- reaction Ru(EtCp)(dmpd)* → Ru(CH3C(CH2)CHC(CH2)CH2)(EtCp)* + H* on Ru(10-15) precovered with 5.9 CO per nm², 1.69 nm² cell, dmpd: 2,4-dimethylpentadienyl: harmonic transition-state theory on RPBE//rev-vdW-DF2 (remark: any barrier to entering the layer is left out; may be too fast, as any rise to the separated fragments isn't counted) log10 of the reaction probability per collision from the gas (300 °C, if the layer doesn't block it) -13.7
- one H2S molecule on suspended monolayer h-BN containing an 16-atom pore of four rings fused as in pyrene, edged by 10 atoms each terminated with one H, inequivalent top and bottom sides of the relaxed defect, top assigned to one of them by convention: HSE06-D3(BJ) on r2SCAN+rVV10 geometries (remark: r2SCAN+rVV10 missed its lab check on the few such cases measured) adsorption energy (in its physisorption well on the upper side, negative if bound) -0.310 eV
- HfSiO4 (space group #141), N_{O}-Si_{Hf} complex, charge -2, spin 1/2, about C1 symmetry, nucleus: O with 1 Si at 1.59 Å and 1 Hf at 2.07 Å, 2.81 Å from the atom with the most spin: DD-PBE0 on HSE06 geometries isotropic ¹⁷O hyperfine coupling a -51.7 MHz, axial ¹⁷O hyperfine coupling b (A∥ = a + 2b) -3.92 MHz, quadrupole coupling eQVzz/h of ¹⁷O -2.77 MHz, net spin on the atom (in its Voronoi cell) 0.047 electrons
- w-AlN, Li_{Al}-Sc_{Al} complex, charge 0, spin 1, about Cs symmetry, nucleus: N with 2 Al at 1.83 Å, 1 Li at 1.96 Å and 1 Sc at 2.02 Å, 3.17 Å from the atom with the most spin: HSE06 net p spin on the atom (in its PAW sphere) 0.125 electrons
- gaseous MnCp(C2Me2)(CO), name: (2-butyne)(carbonyl)(cyclopentadienyl)manganese: binary-encounter-Bethe (BEB) theory on Hartree-Fock orbitals with an ωB97M-V threshold (remark: not checked against measurements; a ground state's spin is unsure) peak total electron-impact ionization cross section 25.7 Å², electron energy at the peak of the ionization cross section 80 eV
- β-phase Ga2O3(-201) with an amorphous Al2O3 overlayer, O atom (bonded to 3 Ga at 1.88 to 1.91 Å; 2.7 Å from the defect's centre; 1.0 Å into the β-Ga2O3 from the interface) at interstitial H (charge -1; 1.1 Å into the amorphous Al2O3 from the interface) in a stack: PBEsol ΔSCF on HSE06 geometries (remark: atoms' shifts narrowly missed their lab check; one small model of the interface; the glass has partly ordered) core-level O 1s binding-energy shift (relative to the same atom without the defect) -0.61 eV, initial-state part of the O 1s shift (relative to the same atom without the defect) -0.68 eV, final-state (screening) part of the O 1s shift (relative to the same atom without the defect) 0.07 eV
- S on Si's site with added H near the interface of SiO2 on Si(001), 4.0 Å into the Si from interface 1: r2SCAN (remark: one site in one model; this method missed its lab check) Si-H bond length (charge state +1) 1.474 Å, harmonic Si-H stretch wavenumber (charge state +1) 2268 cm-1, anharmonic Si-H stretch wavenumber (charge state +1) 2197 cm-1, harmonic Si-D stretch wavenumber (charge state +1) 1632 cm-1, anharmonic Si-D stretch wavenumber (charge state +1) 1595 cm-1
- wurtzite GaN (space group P63mc), Fe on Ga's site next to Sn on Ga's site, charge 0, spin 2, about Cs symmetry, nucleus: Sn with 4 N at 2.00 to 2.07 Å, part of the defect, 3.25 Å from the atom with the most spin: r2SCAN on HSE06 geometries net spin on the atom (in its Voronoi cell) -0.001 electrons
- Al2Sc (space group Fd-3m), free-standing 1.07 nm thick (100) film, 11 atomic layers, both faces Al-terminated, 300 K, current along the more conductive in-plane <110> axis: RPBE on rescaled r2SCAN geometries (remark: not checked against measurements) ballistic conductance per width (Fermi level shifted by -0.2 eV) 4.75 G₀/nm, ballistic conductance per width (Fermi level shifted by -0.1 eV) 5.26 G₀/nm, ballistic conductance per width (Fermi level shifted by +0.1 eV) 5.36 G₀/nm, ballistic conductance per width (Fermi level shifted by +0.2 eV) 5.80 G₀/nm
- O3 on Pt(111) with one fcc-hollow O per four surface Pt atoms in a (2×2) arrangement, molecularly adsorbed at 0.94 per nm²: vdW-DF2 (remark: not checked against measurements; at best metastable, as a reacted form is lower in r2SCAN+rVV10; a bond of the surface opens) adsorption energy (negative if bound) -1.26 eV
- zinc-blende GaAs (space group F-43m), Pd migration by the interstitial mechanism, path: the lowest for long-range travel, charge 0: HSE06 (remark: a rival form or path lies close; an unconfirmed saddle; the same calculation in r2SCAN missed its lab check) lowest principal value of the saddle's elastic dipole less the ground state's orientation average (positive if it expands the crystal) -3.2 eV, middle principal value of the saddle's elastic dipole less the ground state's orientation average (positive if it expands the crystal) -2.1 eV, highest principal value of the saddle's elastic dipole less the ground state's orientation average (positive if it expands the crystal) -1.2 eV
- reaction intermediate of Ge–Si bond hydrolysis by water in Ge(SiH3)(OH)2-SiH3, a molecular cluster representing SiGe, in aqueous solution, 6 further explicit waters, in pure water, direct path with no adduct; at this point: with the bond broken and a new group on the center: ωB97M-V/SMD//B3LYP-D4 intrinsic atomic orbital charge on the central Ge 1.31 e, intrinsic atomic orbital charge on the leaving Si -0.28 e
- short-circuited CoAl/PbZr0.5Ti0.5O3/CoAl (001) heterostructure with Co-terminated CoAl and with PbZr0.5Ti0.5O3 in the tetragonal P4mm phase, 17 cation planes thick, ending in PbO, ordered alloy, CsCl-type CoAl strained to fit the film, abrupt single-domain model: PBEsol with a finer k-mesh on r2SCAN+rVV10 geometries (remark: the same calculation in HSE06 missed its lab check; sensitive to spin) electron barrier (interface that the polarization points away from) 1.07 eV, electron barrier (interface that the polarization points toward) 0.34 eV, hole barrier (interface that the polarization points away from) 1.33 eV, hole barrier (interface that the polarization points toward) 2.06 eV
- O interstitial in amorphous In-Zn-O (In:Zn = 5:1), site hosting a peroxide anion at net defect charge 0, cation–O distances 1.95 Å (Zn) and 2.36 Å (In) for one atom, 2.12 Å (Zn) and 2.15 Å (In) for the other: r2SCAN (remark: a learned potential made the glass; not checked against measurements, and a related check on crystals missed; a single hole may be bound too weakly; one site in one model; includes a lasting rearrangement of the glass) effective correlation energy U -0.37 eV
- quartz (SiO2) (space group #154), Zr_{Si}-V_{O} complex, spin magnetic moments of 0 and 1 μB in charge states +2 and +1, respectively, metastable in charge state +1: HISS (remark: it has rearranged away from the named sites; one charge is never the lowest (negative U); an unsure charge correction; one vibration describes it poorly; such barriers missed their lab check, and real ones can be far lower) Marcus capture barrier (hole capture at charge +1) 1.93 eV
- vacant O site near the boundary between HfO2 and GaN(0001), depth 0.8 Å in a-HfO2 from interface 1 with the Ga face (0001) of GaN, site with 1 Ga and 2 Hf neighbours: HSE06 (remark: one site in one model; includes a wider rearrangement of the stack; not converged with the cell's size; this method missed its lab check) effective correlation energy U (charge 0) 2.38 eV, effective correlation energy U (charge -1) -0.15 eV
- breaking of the In-O bond in [In(OH)3-OSi(OH)3]⁻ (a model cluster for indium silicate) by H3PO4 in aqueous solution, 3 extra explicit H2O, [etchant] = 1 M, incoming ligand coordinates to the metal first: ωB97M-V/SMD//B3LYP-D4 (remark: this method missed its lab check; a structure keeps a stray imaginary mode; the metal has fewer neighbors than in many solids, so may react far more easily than its film; the metal may hold too few waters; ωB97M-V's barriers on metals are below measured ones; forms with a further bridge, which can be much lower, were left out) gas-phase electronic part of the Gibbs energy barrier at 25 °C 17.5 kJ/mol, continuum solvation part of the Gibbs energy barrier at 25 °C 23.9 kJ/mol, zero-point part of the Gibbs energy barrier at 25 °C -3.8 kJ/mol
- InAlP2 (P-4m2) with S on 3.12% of the P sites (6.8×10²⁰ cm⁻³), ordered alloy, periodic array of neutral dopants, at the undoped r2SCAN lattice, no spin-orbit coupling: TASK on r2SCAN geometries (remark: the same calculation in HSE06 missed its lab check) optical effective mass along c (undoped host with as many electrons in rigid bands) 0.373 m_e, optical effective mass perpendicular to c (undoped host with as many electrons in rigid bands) 0.539 m_e
- bond-breaking step Rh(CH2CHCH2)(CO)2* → Rh(CH2CHCH)(CO)2* + hydrogen adatom on rhodium (211) with a preadsorbed CO density of 7.5 nm⁻², lateral cell area: 1.07 nm²: harmonic transition-state theory on r2SCAN+rVV10//rev-vdW-DF2 (remark: the same calculation in rev-vdW-DF2 missed its lab check on clean surfaces' barriers; the layer rearranges into a higher form than its reference, and a lower one may exist; the barrier may be too high, as the path starts above the reactants' lowest state; the slab's lower magnetic state isn't used; may be too fast, as any rise to the separated fragments isn't counted) log10 of the forward rate constant in s⁻¹ (200 °C) 4.6, log10 of the forward rate constant in s⁻¹ (300 °C) 6.0, log10 of the forward rate constant in s⁻¹ (400 °C) 7.0
- a single Pt adatom on bare Ge(100), with buckled dimers (p(2×2)): r2SCAN+rVV10 (remark: this method missed its lab check on barriers; a lower site may have been missed; the adatom is metastable, as it's lower once it enters or rearranges the surface; it may sink or react before it hops) hopping diffusion barrier in the easiest direction 0.476 eV, hopping diffusion barrier in the second easiest direction 0.665 eV
- single Cu adatom on the Al_0.75Sn_0.25 top layer of Al(111): r2SCAN+rVV10 (remark: the added element's arrangement is assumed) distance to the nearest Al atom (at the easiest hop's saddle) 2.33 Å, height above the clean surface's outermost atom (at the easiest hop's saddle) 1.08 Å, magnitude of its Hirshfeld spin moment (at the easiest hop's saddle) 0.00 μB
- SiC (space group #216), Si-site Be in the core of the 90° Si-core Shockley partial, Burgers vector 1/6⟨112⟩, line along ⟨110⟩, glide plane (111), core structure: glide set, with the double-period reconstruction, one defect per 12.3 Å of line: HSE06 on r2SCAN geometries (remark: the same calculation in r2SCAN missed its lab check in Si) binding energy to the dislocation (positive if they attract, Fermi level 0.64 eV above the valence band) 4.08 eV, binding energy to the dislocation (positive if they attract, Fermi level 2.23 eV above the valence band) 0.95 eV
- MoF6 adsorbed on bare Ta(110), coverage 0.81 per nm², intact: rev-vdW-DF2 (remark: the same calculation in r2SCAN+rVV10 missed its lab check; partly dissociated, with a bond stretched by over 18%; at best metastable, as a reacted form is lower in r2SCAN+rVV10) adsorption energy (negative if bound) -3.16 eV
- chlorinated rutile TiO2(110), with 2.6 terminal Cl and 2.6 bridging Cl per nm², surface Ti atom (bonded to 5 O, and to O of the adsorbate; 2.7 Å below the adsorbate-free surface's top heavy atom; one of 2 alike) beside intact adsorbed RuO4, coverage 0.87 per nm²: r2SCAN ΔSCF on r2SCAN+rVV10 geometries (remark: its lab check passed, but had no case like this; the substrate's Ti line converged slowly; less sure, as electrons probably drifted into a level that the hole pulls down; less sure for a transition metal in a compound) core-level Ti 2p3/2 binding-energy shift (relative to the substrate's own line) -0.15 eV, final-state (screening) part of the Ti 2p3/2 shift (relative to the substrate's own line) 0.12 eV
- *SiBrN(CH3)2 → *SiN(CH3)2 + *Br on Mo5Si3(110) (Si-terminated): harmonic transition-state theory on rev-vdW-DF2 (remark: this method missed its lab check on barriers) log10 of the forward rate constant in s⁻¹ (200 °C) 8.9, log10 of the forward rate constant in s⁻¹ (300 °C) 9.6, log10 of the forward rate constant in s⁻¹ (400 °C) 10.1, log10 of the backward rate constant in s⁻¹ (300 °C, per site at unit coverages) 3.8
- a shorted capacitor of polar (Pca21) ZrO2 (111) between Ru(0001) electrodes, 6 cation planes thick, hcp Ru strained to fit the film, abrupt single-domain model, polarization counted from cubic fluorite, with 1/2 H added for each outermost cation at its top interface, polarized away from the top interface: LDA on r2SCAN+rVV10 geometries (remark: the same calculation in HSE06 missed its lab check) electron barrier (interface that the polarization points away from) 1.39 eV, electron barrier (interface that the polarization points toward) 1.54 eV, hole barrier (interface that the polarization points away from) 2.38 eV, hole barrier (interface that the polarization points toward) 2.23 eV
- α-Al2O3 (space group R-3c), W on Al's site, net spin 0 μB at charge -3 and 1 μB at charge -4: HSE06 (remark: one charge is never the lowest (negative U); an unsure charge correction; one vibration describes it poorly; a lower state was found; from an extrapolated curve; such barriers missed their lab check, and real ones can be far lower) classical capture barrier from the configuration-coordinate curves (electron capture at charge -3) 1.37 eV, Marcus capture barrier (electron capture at charge -3) 0.29 eV
- amorphous GaZnO_x (Ga/Zn = 5/1), O atom (bonded to 3 Ga; 3.49 Å from the defect) at interstitial H (charge -1; as a hydroxyl; nearest metals Ga at 2.3 Å, Ga at 2.4 Å, Ga at 2.6 Å, Zn at 2.7 Å and Ga at 3.1 Å): r2SCAN (remark: not checked against measurements; a learned potential made the glass; metals trap two of the electrons; without the cell's charged background, about 0.2 eV higher per unit of positive charge; with the core hole its sign may differ) initial-state O 1s binding-energy shift (relative to its element's mean in the defect-free film) -0.21 eV, initial-state O 1s binding-energy shift (relative to the same atom without the defect) -0.24 eV
- wurtzite ZnO (space group #186), Fe_{Zn}, total magnetization (μB): 5 for q = +1, 4 for q = 0: HISS (remark: such values missed their lab check) relaxation energy (charge +1, from the geometry of charge 0) 1.06 eV, Huang Rhys factor (charge +1, from the geometry of charge 0) 16, effective phonon energy (charge +1, along the +1/0 configuration coordinate) 64 meV, relaxation energy (charge 0, from the geometry of charge +1) 1.05 eV, Huang Rhys factor (charge 0, from the geometry of charge +1) 18, effective phonon energy (charge 0, along the +1/0 configuration coordinate) 57 meV
- a free-standing (100) film of 8 cation layers cut from tetragonal (P42/nmc) Hf0.5Zr0.5O2, indexed on a 3.6 × 3.6 × 5.2 Å cell, Hf and Zr in alternate planes, with 3 × (O added as a peroxide) on each face per 37 Å² cell: r2SCAN+rVV10 (remark: not checked against measurements; it may have no barrier to the lower form; only metastable) effective coordination number in cation layer 1 (counted from the face with the higher vacuum level) 6.8, effective coordination number in cation layer 2 (counted from the face with the higher vacuum level) 7.1, effective coordination number in cation layer 3 (counted from the face with the higher vacuum level) 6.8, effective coordination number in cation layer 4 (counted from the face with the higher vacuum level) 6.8, effective coordination number in cation layer 5 (counted from the face with the higher vacuum level) 6.8, effective coordination number in cation layer 6 (counted from the face with the higher vacuum level) 7.2
- amorphous In-Ga-Zn oxide (In:Ga:Zn = 10:1:1), In atom (bonded to 6 O at 2.11 to 2.41 Å), defect-free, quenched sample 6: r2SCAN (remark: such values missed their lab check, which had only other elements; a learned potential made the glass) quadrupole coupling C_Q of ¹¹⁵In 336 MHz, field-gradient asymmetry η 0.61
- monoclinic HfO2 (space group P21/c), Mg on Hf's site next to Ta on Hf's site, charge -2, spin 1/2, about C1 symmetry, nucleus: Mg with 6 O at 2.04 to 2.26 Å, part of the defect, 3.15 Å from the atom with the most spin: r2SCAN on HSE06 geometries (remark: the isotropic part lacks core polarization) isotropic ²⁵Mg hyperfine coupling a -0.93 MHz, axial ²⁵Mg hyperfine coupling b (A∥ = a + 2b) -0.13 MHz